First-principles data

compound	space group	system	functional	remark	substitution energy [eV]
In2CuAu3Sn3	P3m1	Zn substituting for In (4-fold site), 1 in 8	GGA-PBEsol	doubtful	0.15